Calculated properties

Br7GaLa6 [#225]; r2SCAN+U; modulus of rigidity 15.5 GPa; modulus of elasticity 40.2 GPa
ClF4LaRb2 [#123]; DFT-r2SCAN; net spin moment 0.0 μB per atom
ordered Ba0.25Ca0.75 [#123]; DFT-r2SCAN; ρ 2.21 g/cm3; crystal binding energy relative to isolated atoms 2.04 eV atom⁻¹; N(EF) 1.58 per eV per atom
o-silicon diphosphide [#62]; DD-RSH-CAM; calculated DD-RSH-CAM minimum direct gap minus fundamental gap 0.00 eV
F6Li2MoNa [#146]; r2SCAN+U; formation energy from the elements -3.0 eV atom⁻¹
Ca2O [#166]; DFT-r2SCAN; formation energy from the elements -2.0 eV atom⁻¹
Cu4S4Ti [#121]; r2SCAN+rVV10; atomic volume 17 Å³ per atom
Na6Pt3H10 [Fmmm]; DFT-r2SCAN; atomic volume 14 Å³ per atom
LiZnAuO2 [R3m]; r2SCAN+rVV10; calculated min. direct gap 1.65 eV
B2Co5MnSc2 [#127]; DFT-r2SCAN (remark: the magnetic order is undecided); net spin moment 0.0 μB per atom
As2ClNaO3 [#183]; r2SCAN+rVV10; atomic volume 18 Å³ per atom
cubic double perovskite Ba2BiLuO6; DFT-r2SCAN; ΔE for O2 release 3.96 eV per molecule; first-stage gravimetric O2 release capacity 2.1 %
Be3KLi2P3 [#194]; DFT-r2SCAN; formation energy from the elements -0.5 eV atom⁻¹
Br6In2Zr [#87]; r2SCAN+rVV10; formation energy from the elements -1.2 eV atom⁻¹
Ba2CoO3 [#129]; r2SCAN+U; ρ 6.11 g/cm3; decomposition energy (negative if stable) 58 meV atom⁻¹
LiPrPtSn [#216]; DFT-r2SCAN (remark: 4f levels left out); calculated energy gap 0.0 eV